With r2SCAN meta-GGA, we obtain for WFe2Ni (space group I-4m2) a density of states at the Fermi energy of 0.57 per eV per atom.
Calculations on Ir2B3 (space group C2/m) with r2SCAN meta-GGA yield a density of states at the Fermi energy of 0.30 per eV per atom.